DFT results

tetragonal rubidium tetrachlorocadmate (Rb$_{2}$CdCl$_{4}$) [I4/mmm, no. 139]; r2SCAN+rVV10; distance to the next valence band: 0.04 eV
monoclinic Zn$_{2}$Se$_{3}$O$_{8}$ [C2/c, no. 15]; r2SCAN (remark: elastically unstable); elastic constant (C46): 8.0 GPa
orthorhombic Y$_{4}$Au$_{3}$Si [Pmm2, no. 25]; r2SCAN; shear modulus: 28.5 GPa; Young's modulus: 77.2 GPa; Poisson ratio: 0.35; density: 8.55 g/cm³; hydrostatic bulk modulus: 86.8 GPa; universal anisotropy index: 2.1
monoclinic C$_{8}$H$_{20}$I$_{4}$N$_{2}$Pb [P2$_{1}$/c, no. 14]; r2SCAN+rVV10; electrons per atom (filled shells, Pb 6p): 1.5; band centre from the valence band top (filled shells, Pb 6p): -2.96 eV; electrons per atom (filled shells, C 2p): 3.0; band centre from the valence band top (filled shells, C 2p): -5.11 eV; electrons per atom (filled shells, I 5p): 5.5; band centre from the valence band top (filled shells, I 5p): -1.34 eV
BaAcCrO4 [I4mm]; r2SCAN+U shifted to the HSE06 gap; refractive index at 589 nm (across c): 2.12; refractive index at 589 nm (along c): 2.17
TlNbTeO6 [Ima2]; r2SCAN; volume: 15 Å³/atom
monoclinic InSn$_{4}$Bi [C2/m, no. 12]; r2SCAN; absorption of a small sphere in water (400 to 700 nm): 6.4 μm²/μm³; absorption of a small sphere in water (700 to 1350 nm): 1.5 μm²/μm³
Heusler LuPd$_{2}$In; r2SCAN; formation energy: -0.9 eV/atom
triclinic C$_{13}$H$_{14}$AgClN$_{2}$O$_{4}$S$_{2}$ [P$\bar{1}$, no. 2]; r2SCAN+rVV10; bulk modulus: 13 GPa
Mg3FeSi2O8 [Pmc21]; r2SCAN+U; shear modulus: 72.9 GPa; Young's modulus: 185 GPa; Poisson ratio: 0.27; density: 3.53 g/cm³; hydrostatic bulk modulus: 132 GPa; universal anisotropy index: 0.32 [experiment: Mg1.50Fe0.50SiO4 (alloy, wadsleyite, Imma): bulk modulus = 173 GPa (298 K)]
triclinic CuHg$_{2}$NiF$_{8}$ [P$\bar{1}$, no. 2]; r2SCAN+U; formation energy: -1.8 eV/atom
Na2Sc(CO3)(PO4) [P21/m]; r2SCAN; electrons per atom (filled shells, Sc 3d): 1.1; band centre from the valence band top (filled shells, Sc 3d): -3.41 eV; electrons per atom (filled shells, C 2p): 1.4; band centre from the valence band top (filled shells, C 2p): -5.44 eV; electrons per atom (filled shells, P 3p): 1.0; band centre from the valence band top (filled shells, P 3p): -5.25 eV